Computed values

compound & symmetry & system & functional & remark & result \\
\hline
InGaZnO4 & P2/m & interstitial F, with its cations ordered, net spin 2 μB at charge +1 and 1 μB at charge 0, in a metastable form at charge 0 & HISS & the same atoms are lower as another defect & mass-weighted displacement ΔQ between the charge states (+1/0) 4.94 amu^½ Å; largest displacement of an atom between the charge states (+1/0) 0.57 Å \\
gaseous SiCl3(NMe2)⁺ & - & doublet, cation of: trichloro(dimethylamino)silane & ωB97X-D3(BJ) & - & Si-Cl distance (center to ligand) 1.989 Å; Si-N distance 1.834 Å; Cl-Si-Cl angle 114 degrees; smallest Cl-Si-N angle 104 degrees; largest Cl-Si-N angle 107 degrees \\